First-principles data

trigonal Ru<sub>3</sub>P<sub>2</sub> [P-3m1] was studied in r²SCAN, where its ρ equals 8.81 g/cm³, its signed distance to the hull of all other phases (positive above) equals -38 meV per atom, its E<sub>coh</sub> equals 5.68 eV per atom and its total density of states (TDOS) at E<sub>F</sub> equals 0.44 per eV per atom.
Within r²SCAN, monoclinic Sc<sub>6</sub>TeSe<sub>5</sub> [C2/m] is found to have an E<sub>surf</sub> for the lowest-energy termination of the most easily formed face of 0.42 J/m² and a work function Φ for the most stable facet and termination of 3.43 eV.
TlAg17In9Al9O36 [P3m1] was studied in r2SCANh, where its formation energy equals -1.6 eV per atom.
cubic perovskite BaZrO<sub>3</sub> was studied in r2SCAN+rVV10, where its formation energy equals -3.7 eV per atom. When BaZrO3 (Pm-3m) is measured, the formation enthalpy is -1779.5 kJ/mol, or -3.6886 eV/atom (298 K).